Simulation summary

Q: What does LAK ΔSCF on r2SCAN geometries give for a Zn atom (neighbours O at 1.96, 2.00 and 2.03 Å; H at 1.57 Å; nearest metal Zn at 2.72 Å; 1.57 Å from the defect) at an O vacancy with one H 2.3 Å away (charge +1; as H on metal; the missing O was bonded to 1 In, 1 Ga and 2 Zn; the metals nearest to the vacant site are Ga at 2.0 Å, Zn at 2.2 Å, Zn at 2.4 Å, In at 3.0 Å and Ga at 3.1 Å) in amorphous InGaZnO4 (a-InGaZnO4) (remark: not checked against measurements; a learned potential made the glass; without the cell's charged background, about 0.2 eV higher per unit of positive charge)?
A: The EB(Zn 2p) − ⟨EB(Zn 2p, defect-free film)⟩ is 0.07 eV.

Q: What does HSE06 give for the C_N-Mg_B complex in cubic boron nitride (charge +1, spin 1/2, about C1 symmetry, nucleus: N with 4 B at 1.55 to 1.57 Å, 2.39 Å from the atom with the most spin) (remark: probably depends on the cell's size)?
A: The p contribution to the site's PAW-sphere spin magnetisation is 0.050 electrons.

Q: What does r2SCAN+rVV10 with HSE06 band edges give for vanadium (V, which isn't a vacancy) on As's site in monoclinic As2Se3 (P21/c) (on the 4e site with 3 Se neighbours at a mean 2.42 Å) (remark: such peaks were too low in GaN; this method missed its lab check on levels)?
A: The photoluminescence peak energy for radiative recombination of a valence-band hole with the defect in charge state -1 is 1.12 eV.

Task: estimate the LC-ωPBE result for an O vacancy near the SiO2/polar-Al0.25Ga0.75N interfaces (5.9 Å into the amorphous SiO2 from interface 1, the metal face, (0001), of Al0.25Ga0.75N against SiO2, total charge 0, reaction: among the atoms of Si-Si + a free H atom, a step that forms Si-H) (remark: one path at one site in one model; a more direct path may be much lower; a doubtful saddle; no saddle lies above both ends; not checked against measurements).
Answer: ETS relative to the isolated neutral site and a free H atom 0.12 eV

Task: estimate the PBEsol on HSE06 geometries result for the Ga_Al-Hf_Al complex in corundum (aluminum(III) oxide) (charge 0, spin 1/2, about C3 symmetry, nucleus: Ga with 3 O at 1.87 Å, part of the defect and with the most spin) (remark: this charge is never the stable one; the isotropic part lacks core polarization).
Answer: ⁶⁹Ga isotropic hyperfine coupling 3916 MHz and ⁶⁹Ga anisotropic hyperfine parameter b (A∥ = a + 2b) 63.1 MHz

Task: estimate the r2SCAN with half a core hole result for an O atom (of a hydroxyl; neighbours Ga at 1.84 Å (which has 4 O), Ga at 1.93 Å (5 O); H at 1.008 Å; 1.01 Å from the defect) at interstitial H (charge +1; as a hydroxyl; nearest metals Ga at 2.3 Å, Ga at 2.5 Å, Ga at 2.5 Å, Ga at 2.7 Å and Zn at 2.8 Å) in amorphous Ga-Zn oxide (Ga:Zn = 2:1) (1 eV broadening, energy scale calibrated to ZnO's measured peak) (remark: such values missed their lab check; a learned potential made the glass; includes a lasting rearrangement of the glass).
Answer: O K-edge onset energy (σ = 0.25 Mb) 534.24 eV, center of gravity of the O K-edge absorption from 528 to 548 eV 541.03 eV, energy of the 1st of 2 peaks in the oxygen K-edge X-ray absorption spectrum 538.7 eV and position of the 2nd of 2 oxygen K-edge absorption peaks 541.4 eV

Q: What does r2SCAN give for an interfacial N dangling bond backed by two Ga and one Al, with H added, in Si3N4 on the polar faces of Al0.25Ga0.75N (at a depth of 1.1 Å in Al0.25Ga0.75N, measured from interface 2 between its N face (000-1) and Si3N4) (remark: one site in one model; this method missed its lab check)?
A: The N-H bond length, charge state 0 is 1.023 Å, the harmonic N–H stretching wavenumber in charge state 0 is 3405 cm^-1, the anharmonic nitrogen-hydrogen stretching wavenumber, charge 0 is 3254 cm^-1, the harmonic N–D stretching frequency, charge state 0 is 2488 cm^-1 and the anharmonic ν(N-D), q = 0 is 2407 cm^-1.

Q: What does r2SCAN give for a Zn atom (bonded to 4 O; 3.68 Å from the defect) at an O vacancy (charge 0; the missing O was bonded to 4 In; nearest metals In at 1.7 Å, In at 2.4 Å, In at 2.5 Å, In at 2.8 Å and Zn at 3.7 Å) in In-Zn-O in the amorphous phase (In:Zn at. ratio 2:1) (remark: such values missed their lab check; a learned potential made the glass; includes a lasting rearrangement of the glass; the sign means little, as η is near 1)?
A: The ⁶⁷Zn quadrupolar coupling constant C_Q is -15.4 MHz and the asymmetry parameter η of the electric field gradient tensor is 0.99.

Q: What does HSE06 give for the Mo_In-N_O complex in c-diindium trioxide (charge +1, spin 1/2, on the In site with 6 O at a mean 2.19 Å, about C1 symmetry, nucleus: In with 6 O at 2.17 to 2.25 Å, 3.44 Å from the atom with the most spin)?
A: The e²Qq/h of ¹¹⁵In is 175 MHz, the ηQ is 0.30, the Voronoi spin population of the atom is 0.002 electrons, the s-orbital spin population in the atom's PAW sphere is 0.002 electrons and the p contribution to the site's PAW-sphere spin magnetisation is 0.001 electrons.

Q: What does HSE06 give for Fe on Mg's site in MgZn3Se4 (P-43m) (an ordered alloy, with the pure elements as reservoirs) (remark: a hybrid suits this metal reservoir poorly; not checked against measurements)?
A: The formation energy with the Fermi level at midgap is 1.38 eV, the ground-state defect charge for EF − EV = Eg/2 is 0.00 e, the defect formation energy of the +1 charge state for EF at the valence band edge is 0.86 eV and the defect formation energy of the 0 charge state for EF at the valence band edge is 1.38 eV.

Task: estimate the HSE06 result for Mg on Hf's site next to Ta on Hf's site in HfZrO4 (Pc) (an ordered alloy, in its lowest form at each charge) (remark: not checked against measurements).
Answer: E(-/0) - E_VBM 0.96 eV, pressure coefficient of the (0/-1) transition level relative to the valence band maximum 2 meV/GPa and pressure coefficient of the energy separation from the (0/-1) level up to the CBM 9 meV/GPa

Task: estimate the transition-state theory on rev-vdW-DF2//r2SCAN+rVV10 result for the reaction H2O(g) + CH3* → OH* + CH4(g) (exchange with a surface group; the molecule's H atom bonds to the surface group's C atom, and the rest of the molecule stays on the surface) at a surface Ga atom on H-terminated GaN(0001) apart from the reaction site (3/4 ML H, with an H-terminated Ga neighbour, 1.05 nm² supercell) (remark: not checked against measurements).
Answer: decadic logarithm of the rate per available site in 1/s, from the gas phase over the barrier, at 1 Torr and 700 °C 4.0, decadic logarithm of the rate per available site in 1/s, from the gas phase over the barrier, at 1 Torr and 900 °C 3.7, decadic logarithm of the rate per available site in 1/s, from the gas phase over the barrier, at 1 Torr and 1100 °C 3.6, log k (base 10, s⁻¹) referenced to the adsorbed state, T = 700 °C 9.2, log k (base 10, s⁻¹) referenced to the adsorbed state, T = 900 °C 9.8 and log k (base 10, s⁻¹) referenced to the adsorbed state, T = 1100 °C 10.2